DFT results

| Compound | Symmetry | System | Method | Shortest Be–N separation, defect charge +1 [Å] | Be displacement from the ideal lattice site, charge state +1 [Å] |
|---|---|---|---|---|---|
| monoclinic Al₇GaN₈ | #8 | Be(Ga) defect, chemically ordered alloy | DD-RSH-CAM | 1.66 | 0.53 |